First-principles data

With r2SCAN on HSE06 geometries, we obtain for N at an interstitial site (Nᵢ) in low quartz (SiO₂) (charge 0, spin 1/2, about C1 symmetry, nucleus: N with 1 O at 1.31 Å and 2 Si at 1.74 Å, part of the defect, 1.31 Å from the atom with the most spin) (remark: in a test radical the isotropic part was over 25% off the all-electron value) an isotropic ¹⁴N hfcc of 19.0 MHz and a ¹⁴N anisotropic hyperfine constant b (A∥ = a + 2b) of 20.2 MHz.

Calculations on an As atom occupying a N lattice site (As_N) in wurtzite AlN (P6₃mc) (charge +2, spin 1, about Cs symmetry, nucleus: N with 4 Al at 1.86 to 1.92 Å, 3.01 Å from the atom with the most spin, mean of 2 alike) with PBEsol on HSE06 geometries yield an isotropic ¹⁴N hfcc of 4.39 MHz, a ¹⁴N anisotropic hyperfine constant b (A∥ = a + 2b) of 2.83 MHz, a ¹⁴N nuclear quadrupole coupling constant of -0.40 MHz and a net spin within the atom's Voronoi cell of 0.111 electrons.

Calculations on C on N's site next to C on Si's site in β-Si3N4 (P63/m) (charge 0, spin 1/2, on the N site with 3 Si at a mean 1.73 Å, about Cs symmetry, nucleus: N with 3 Si at 1.73 to 1.74 Å, 2.85 Å from the atom with the most spin, mean of 2 alike) with HSE yield an isotropic ¹⁴N hfcc of 6.01 MHz, a ¹⁴N anisotropic hyperfine constant b (A∥ = a + 2b) of 2.96 MHz, a ¹⁴N nuclear quadrupole coupling constant of -2.00 MHz, a η_Q of 0.05, a net spin within the atom's Voronoi cell of 0.053 electrons and an integrated s spin density inside the atomic PAW sphere of 0.003 electrons.

Calculations on interstitial Co in wurtzite GaN (P63mc) (charge +2, spin 3/2, about C3v symmetry, nucleus: N with 4 Ga at 1.98 to 2.00 Å, 2.41 Å from the atom with the most spin, mean of 3 alike) with r2SCAN on HSE06 geometries (remark: in a test radical the isotropic part was over 25% off the all-electron value) yield an isotropic ¹⁴N hfcc of 5.53 MHz and a ¹⁴N anisotropic hyperfine constant b (A∥ = a + 2b) of 1.27 MHz.

With PBEsol on HSE06 geometries, we obtain for Al on Si's site next to a vacancy of O in Si2N2O (Cmc21) (charge 0, spin 1/2, about C1 symmetry, nucleus: N with 2 Si at 1.69 to 1.70 Å and 1 Al at 1.80 Å, 3.88 Å from the atom with the most spin) (remark: this charge is never the stable one) an isotropic ¹⁴N hfcc of 9.04 MHz, a ¹⁴N anisotropic hyperfine constant b (A∥ = a + 2b) of 1.49 MHz, a ¹⁴N nuclear quadrupole coupling constant of -1.65 MHz and a net spin within the atom's Voronoi cell of 0.031 electrons.

Calculations on N on As's site next to a vacancy of As in zinc-blende GaAs (F-43m) (charge 0, spin 1/2, about C1 symmetry, nucleus: N with 4 Ga at 2.04 to 2.07 Å, part of the defect, 2.07 Å from the atom with the most spin) with r2SCAN on HSE06 geometries (remark: this charge is never the stable one; in a test radical the isotropic part was over 25% off the all-electron value) yield an isotropic ¹⁴N hfcc of 37.1 MHz and a ¹⁴N anisotropic hyperfine constant b (A∥ = a + 2b) of 3.23 MHz.

With PBEsol on HSE06 geometries, we obtain for a vacancy–N defect pair (V_Ga–N_O) in beta-Ga₂O₃ (charge +3, spin 1/2, on the Ga site with 4 O at a mean 1.84 Å and the O site with 3 Ga at a mean 1.91 Å, about Cs symmetry, nucleus: N with 3 O at 1.32 to 1.33 Å, part of the defect and with the most spin) an isotropic ¹⁴N hfcc of 110 MHz, a ¹⁴N anisotropic hyperfine constant b (A∥ = a + 2b) of 25.4 MHz, a ¹⁴N nuclear quadrupole coupling constant of -5.51 MHz and a net spin within the atom's Voronoi cell of 0.419 electrons.

Calculations on N on O's site in HfZrO4 (Pc) (polar orthorhombic phase, Hf and Zr in alternate (001) planes, charge 0, spin 1/2, on the O site with 2 Hf and 1 Zr at a mean 2.11 Å, about C1 symmetry, nucleus: N with 2 Hf at 2.10 to 2.18 Å and 1 Zr at 2.20 Å, part of the defect and with the most spin) with r2SCAN on HSE06 geometries (remark: this charge is never the stable one; in a test radical the isotropic part was over 25% off the all-electron value) yield an isotropic ¹⁴N hfcc of 42.7 MHz and a ¹⁴N anisotropic hyperfine constant b (A∥ = a + 2b) of 36.8 MHz.

With r2SCAN on HSE06 geometries, we obtain for C on B's site in BN (F-43m) (charge 0, spin 1/2, about C3v symmetry, nucleus: N with 4 B at 1.55 to 1.56 Å, 3.75 Å from the atom with the most spin, mean of 3 alike) (remark: this charge is never the stable one; in a test radical the isotropic part was over 25% off the all-electron value) an isotropic ¹⁴N hfcc of 6.09 MHz and a ¹⁴N anisotropic hyperfine constant b (A∥ = a + 2b) of 0.28 MHz.

With r2SCAN on HSE06 geometries, we obtain for F on O's site next to interstitial N in monoclinic HfO2 (P21/c) (charge +1, spin 1/2, on the O site with 3 Hf at a mean 2.08 Å, about C1 symmetry, nucleus: N with 1 O at 1.39 Å and 4 Hf at 2.20 to 2.92 Å, part of the defect and with the most spin) (remark: this charge is never the stable one; in a test radical the isotropic part was over 25% off the all-electron value) an isotropic ¹⁴N hfcc of 48.5 MHz and a ¹⁴N anisotropic hyperfine constant b (A∥ = a + 2b) of 39.1 MHz.

With PBEsol on HSE06 geometries, we obtain for a N atom occupying an O lattice site (N_O) in zircon-type ZrSiO₄ (charge 0, spin 1/2, about Cs symmetry, nucleus: N with 1 Si at 1.71 Å and 2 Zr at 2.19 to 2.28 Å, part of the defect and with the most spin) an isotropic ¹⁴N hfcc of 16.4 MHz, a ¹⁴N anisotropic hyperfine constant b (A∥ = a + 2b) of 34.6 MHz, a ¹⁴N nuclear quadrupole coupling constant of 5.54 MHz and a net spin within the atom's Voronoi cell of 0.784 electrons.